Compound & Symmetry & Theory & Result \\
\hline
triclinic Pb₃S₄Se₂Sn₃ & P1, #1 & r2SCAN+rVV10 & average bond length from S to its 3 closest atoms 2.764 Å \\
hcp silver & P6₃/mmc, #194 & PBEsol & DOS within ~0.4 eV of EF 0.290 states/eV per atom; highest phonon frequency at q = 0 for the cell used in the calculation 176.5 cm-1 \\